First-principles data

compound; system; method; remark; (+1/0) charge transition level above the VBM of amorphous Al2O3 [eV]; (0/-1) charge transition level above the VBM of amorphous Al2O3 [eV]
oxygen-vacancy–fluorine complex near the interface of an amorphous Al2O3 film on amorphous SiO2; 0.5 Å into the a-Al2O3 from interface 2; r2SCAN meta-GGA; "one site in one model; a metastable level in HSE06; the same calculation in HSE06 missed its lab check"; 4.32; 3.26